DFT-HSE06 gives Zn8AgSe9 (Cm) (middle pair) (remark: doubtful: it includes the strain energy of another functional's geometry) a pair interaction energy E_int (negative values indicate attraction) of -0.105 eV. r2SCAN+SOC gives ordered Zr1.75Ti0.25Co (Imma, no. 74) (far pair) (remark: doubtful: it includes the strain energy of another functional's geometry) a pair interaction energy E_int (negative values indicate attraction) of 0.044 eV.